Simulation summary

According to AM05, CrB4 (chromium tetraboride) (space group Immm) (remark: doubtful: it includes the strain energy of another functional's geometry) has an enthalpy of formation of -0.3 eV per atom.

At the GGA-PBEsol level, Nb3Co2NiSi3 (space group P3m1) (remark: doubtful: it includes the strain energy of another functional's geometry) shows an enthalpy of formation of -0.3 eV per atom.

According to GGA-PBEsol, IrCo2 (space group P-3m1) (remark: not the ground state) has an enthalpy of formation of 0.1 eV per atom.

According to GGA-PBEsol, Ag6NAs (space group P-6m2) has an enthalpy of formation of 0.5 eV per atom.